With r2SCAN+U, we obtain for Fe3F8·2H2O (P-1) (remark: without LO-TO splitting) a highest-frequency Γ mode without LO–TO splitting of 3647 1/cm.